DFT results

Se_(Ge,Si) at the CoSi₂(001)/Si₀.₅Ge₀.₅(001) interface, 1.62 x 10^14 cm^-2 by HSE06 hybrid DFT (remark: the contact is strongly strained; a lone dopant may differ; an idealized interface; the same calculation in r2SCAN failed its lab check) => ΔE_seg (Si₀.₅Ge₀.₅ bulk → interface) -1.49 eV, ΔE_seg (CoSi₂ bulk → interface) -0.82 eV, solute energy within CoSi₂ referenced to that within Si₀.₅Ge₀.₅ -0.67 eV
cubic SiGe(110)/scheelite-type SrZnF₄(001) heterostructure by r2SCAN+rVV10 with HSE06 band edges => band offset VBM(SiGe) − VBM(SrZnF₄) 5.89 eV, band offset CBM(SiGe) − CBM(SrZnF₄) -0.76 eV
tetragonal Sr₃Ti₂O₇(001)/tetragonal Ga₂AsP(001) [zincblende (100)] heterostructure by r2SCAN+rVV10 with HSE06 band edges => band offset VBM(Sr₃Ti₂O₇) − VBM(Ga₂AsP) -2.67 eV, band offset CBM(Sr₃Ti₂O₇) − CBM(Ga₂AsP) -0.98 eV
film of orthorhombic SrSn(010) on cubic scandium oxide (110) by r2SCAN+rVV10 => shortest interfacial contact distance 2.44 Å, interfacial dipole 0.26 eV